With HSE06, we obtain for tungsten at the hafnium position in o-HfO2 (space group No. 29) a defect magnetic moment μ in the q = +2 state of 0 μB, a defect magnetic moment μ in the q = +1 state of 1 μB, a defect magnetic moment μ in the q = 0 state of 2 μB, a defect magnetic moment μ in the q = -1 state of 3 μB and a defect magnetic moment μ in the q = -3 state of 1 μB.